Computed values

rhombohedral Cd2TeSe (R3m) by r2SCAN meta-GGA → electronic permittivity by r2SCAN 7.22
tetragonal Ca2Cs3Cl7 (I4/mmm) by r2SCAN meta-GGA → electronic permittivity by r2SCAN 2.53
cubic KSbF6 by r2SCAN meta-GGA → electronic permittivity by r2SCAN 1.91
monoclinic MgH2S2O8 (P2_1/c) by r2SCAN meta-GGA → electronic permittivity by r2SCAN 2.29
half-Heusler ZnLiP by r2SCAN meta-GGA → electronic permittivity by r2SCAN 8.73
orthorhombic AlLiF4 (Cmcm) by r2SCAN meta-GGA → electronic permittivity by r2SCAN 1.86
rhombohedral BiGaB2O6 (R-3) by r2SCAN meta-GGA → electronic permittivity by r2SCAN 4.07
orthorhombic AlSCl (Pca2_1) by r2SCAN meta-GGA → electronic permittivity by r2SCAN 3.46
monoclinic Ag2TlKS2 (Pm) by r2SCAN meta-GGA → electronic permittivity by r2SCAN 6.65
trigonal Cd2BiNaSe4 (P-3m1) by r2SCAN meta-GGA → electronic permittivity by r2SCAN 7.76
Na7(CO3)2F3 (P-6) by r2SCAN meta-GGA → electronic permittivity by r2SCAN 2.04
zircon ThGeO4 by r2SCAN meta-GGA → electronic permittivity by r2SCAN 3.73
triclinic MoSb2O6 (P-1) by r2SCAN meta-GGA → electronic permittivity by r2SCAN 5.42
In2Se3 (R3m) by r2SCAN meta-GGA → electronic permittivity by r2SCAN 7.85 [expt.: In2Se3 (phase not stated): electronic permittivity = 9.53]
hexagonal CdRbAs (P6_3/mmc) by r2SCAN meta-GGA → electronic permittivity by r2SCAN 12.56
LuAuO2 (P63/mmc) by r2SCAN meta-GGA → electronic permittivity by r2SCAN 5.44
orthorhombic La4O4Se3 (Amm2) by r2SCAN meta-GGA → electronic permittivity by r2SCAN 7.14
Li2P2S6 (C2/m) by r2SCAN meta-GGA → electronic permittivity by r2SCAN 4.66
Sr2CuO2Br (R-3m) by r2SCAN meta-GGA → electronic permittivity by r2SCAN 3.64
cubic IrNaCs2F6 (Fm-3m) by r2SCAN meta-GGA → electronic permittivity by r2SCAN 2.50
BaSeS (Cc) by r2SCAN meta-GGA → electronic permittivity by r2SCAN 5.22
Ba2Be2HfO6 (Immm) by r2SCAN meta-GGA → electronic permittivity by r2SCAN 3.95
Li2ZnSiO4 (I-4) by r2SCAN meta-GGA → electronic permittivity by r2SCAN 2.86
monoclinic Ac2TeI4 (C2/m) by r2SCAN meta-GGA → electronic permittivity by r2SCAN 5.22